Crystal  Case  Theory  Remark  Result
the aqueous cleavage of the Si-Cl bond of Si(OSiH3)3-Cl (a cluster model of SiO2 with leftover Cl) by HF2⁻  3 further explicit waters, etchant at 1 mol/L, associative path  r2SCAN-D4/SMD//B3LYP-D4  this method missed its lab check  Gibbs free energy barrier at 25 °C (largest rise from the reactants or any preceding minimum) 37.4 kJ mol⁻¹; base-10 logarithm of the per-bond Eyring rate in s⁻¹ at 25 °C and an etchant concentration of 1 mol L⁻¹ 6.2
gas-phase dissociative ionization e⁻ + MoO2EtCl → MoO2Et + Cl⁺ + 2 e⁻  -  ωB97M-V//ωB97X-D3(BJ)  not checked against measurements  thermodynamic threshold energy at 0 K 17.21 eV
H-covered Ge(111)  band of the scissor of AsH2 bonded to Ge (one mode per cell) at the reacting site after the step AsH3(g) + H* → AsH2* + H2(g) (at a surface Ge atom), 1.2 nm² cell  rev-vdW-DF2  the product may have lower forms  harmonic frequency ω 942 cm-1
gas-phase dissociative electron attachment e⁻ + StBu → (CH3)2CS⁻ + CH3  parent molecule: tert-butanethiyl radical  ωB97M-V//ωB97X-D3(BJ)  not checked against measurements  thermodynamic threshold energy at 0 K 1.12 eV
bare (110)-oriented molybdenum surface  surface Mo atom (bonded to 10 Mo, and to O of the adsorbate; 0.1 Å above the adsorbate-free surface's top heavy atom; one of 2 alike) beside intact adsorbed CO2, surface coverage 0.89 nm⁻²  r2SCAN+rVV10  at best metastable, as a reacted form is lower  min. Mo-Mo bond distance 2.61 Å; longest Mo-Mo bond distance 3.21 Å; length of the Mo-O bond to the adsorbed species 2.15 Å
t-ZrO<sub>2</sub> (space group P42/nmc) co-doped with 12.5% Al and 6.25% Ti on cation sites plus 3.12% compensating V_O per O site  fully relaxed, single Zr<sub>26</sub>Al<sub>4</sub>Ti<sub>2</sub>O<sub>62</sub> SQS  LDA  not checked against measurements  average high-frequency dielectric constant ε<sub>∞</sub> 5.28
amorphous InGaZnO_x (In/Ga/Zn molar ratio 3/1/2)  O atom (bonded to 3 In and 1 Ga at 1.89 to 2.37 Å), quenched sample no. 2, free of defects  r²SCAN  such values missed their lab check; a learned potential made the glass; the sign means little, as η is near 1  ¹⁷O quadrupole coupling C_Q (eQV_zz/h) 2.38 MHz; asymmetry parameter of the nuclear quadrupole interaction 0.97
a-SiO<sub>2</sub>/a-InGaZnO<sub>4</sub> interface with a nearby oxygen vacancy  5.6 Å from interface 1 in a-SiO<sub>2</sub>, coordinated by 2 Si  HSE06  one site in one model  net magnetic moment (spin only) in charge state +2 0.00 μB; shortest Si-Si distance across the vacancy in charge state +2 5.07 Å
gas-phase reaction HfI4 + SiF(OSiH3)3 → HfFI3 + SiI(OSiH3)3  second reactant: a molecular model of a fluoride; surface modeled: silica  r2SCAN-D4//ωB97X-D3(BJ)  not checked against measurements; another of the model's groups binds in the highest saddle, which may lie too low  activation enthalpy ΔH‡ at 298 K for the singlet pathway from isolated reactants 60.6 kJ mol⁻¹
polar o-phase HfO<sub>2</sub> with Zr on 25% of cation sites, the dopants occupying neighbouring cation planes one after another, perpendicular to the Pca2_1 c axis  uniform switching with interconversion of polar and spacer layers, Hf<sub>24</sub>Zr<sub>8</sub>O<sub>64</sub> supercell, no external stress  LDA  not checked against measurements; another path to the same state is lower  energy barrier to polarisation reversal, ΔE<sub>b</sub> 138.3 meV per formula unit
amorphous InGaZnO_x (In/Ga/Zn molar ratio 1/1/4)  Zn atom (bonded to 4 O; 3.61 Å from the defect) at interstitial H (charge -1; as H on metal; nearest metals Zn at 1.7 Å, In at 2.0 Å, Zn at 2.4 Å, Zn at 3.1 Å and Ga at 3.3 Å)  HSE06 on r2SCAN geometries  such values missed their lab check; a learned potential made the glass; usually not the lowest form at this charge; the sign means little, as η is near 1  QCC C_Q for Zn-67 20.1 MHz
wurtzite Al<sub>0.75</sub>Sc<sub>0.25</sub>N containing 16.7 at.% yttrium relative to total cations  (0001) film, ε<sub>xx</sub> = ε<sub>yy</sub> = +2%, single SQS cell (Al<sub>28</sub>Sc<sub>12</sub>Y<sub>8</sub>N<sub>48</sub>)  r²SCAN  not checked against measurements  longitudinal wave velocity along the c axis at constant electric displacement 7.92 km s⁻¹
the Σ57 (227)[1-10] symmetric tilt grain boundary in CsCl-type RuAl  -  r²SCAN  not checked against measurements  Griffith work of fracture to the crystal's plain, relaxed surfaces 3.65 J m-2; ideal work of cleavage of the bulk crystal on the GB planes 5.49 J m-2
non-crystalline InGaZnO<sub>4</sub> formed by cooling at 270 kelvin per picosecond  O atom (bonded to 3 In and 1 Zn at 2.02 to 2.32 Å), quenched sample no. 7, free of defects  r2SCAN with semicore states  such values missed their lab check; a learned potential made the glass  ¹⁷O quadrupole coupling C_Q (eQV_zz/h) -3.55 MHz
Cl at the Rh(111)/TiN(001) coincidence interface  area per solute 1.00 nm², supercell with 16:11 surface cells, rotation angle 4.3°, in-plane strains in TiN of 2.4% and -0.8%  PBEsol  not checked against measurements; an idealized interface, with no sites tried inside the TiN  minimum segregation energy over all sites, relative to a substitutional site in bulk Rh (negative if bound) -1.72 eV
SiMe4 adsorbed on bare NiSi(010), in the setting Pnma, whose b is the shortest axis  coverage 0.89 per nm², intact  r2SCAN+rVV10  the thin slab distorts; the surface is metastable, as it has a lower form  Q<sub>Bader</sub>(adsorbate), net -0.01 e; adsorption-induced work function change -0.51 eV